Calculated properties

- C₁₂H₂₆N₂O₁₀ in P1̄, no. 2: r2SCAN+rVV10 EFG Vzz (N) 2.06 ×10²¹ V/m², ηQ(N) 0.41, N quadrupolar coupling constant CQ (absolute value) 1.02 MHz, highest NQR transition frequency for N 0.868 MHz
- Tl₃Ni₂PaO₆ in C2/m, no. 12: r2SCAN+U EFG Vzz (Ni) -0.68 ×10²¹ V/m², ηQ(Ni) 0.22, Ni quadrupolar coupling constant CQ (absolute value) 2.65 MHz, highest NQR transition frequency for Ni 1.33 MHz
- RbK₂GeSe₃ in C2/m, no. 12: r2SCAN+rVV10 EFG Vzz (Rb) -4.65 ×10²¹ V/m², ηQ(Rb) 0.12, Rb quadrupolar coupling constant CQ (absolute value) 15.0 MHz, highest NQR transition frequency for Rb 7.52 MHz, EFG Vzz (Ge) -4.30 ×10²¹ V/m², ηQ(Ge) 0.05
- Pb5Bi2Te2Se6 in P-3m1: r2SCAN+rVV10 EFG Vzz (Bi) 0.105 ×10²¹ V/m², ηQ(Bi) 0.00, Bi quadrupolar coupling constant CQ (absolute value) 1.07 MHz, highest NQR transition frequency for Bi 0.179 MHz, EFG Vzz (Te) -3.41 ×10²¹ V/m², ηQ(Te) 0.00